{"formula": "A-La2O3", "case": "Si-for-La substitution paired with a N-for-O substitution, charge -1, spin 1/2, on the O site with 4 La at a mean 2.39 Å, about C1 symmetry, nucleus: La with 7 O at 2.33 to 2.85 Å, 3.76 Å from the atom with the most spin", "xc": "r2SCAN on HSE06 geometries", "remark": "this charge is never the stable one; the cell is far too small for this state; the isotropic part lacks core polarization", "isotropic hyperfine constant a_iso of ¹³⁹La [MHz]": 56.8, "anisotropic ¹³⁹La hyperfine coupling constant b (A∥ = a + 2b) [MHz]": 5.23}